{"formula": "ordered ScIn0.5Ga0.5O3", "sg": "R3", "case": "+2.4% axial strain in the [11-20] direction", "xc": "PBEsol", "theoretical E_gap [eV]": 3.11}
{"formula": "HgCuNaTe2", "sg": "P-4m2", "xc": "LDA", "theoretical E_gap [eV]": 0.00}
{"formula": "ZrCdO2Br2", "sg": "P4mm", "xc": "r²SCAN+rVV10", "theoretical E_gap [eV]": 2.10}
{"formula": "GeSi5", "sg": "P2/m", "case": "P = 1 GPa", "xc": "HSE06@PBE", "theoretical E_gap [eV]": 1.08}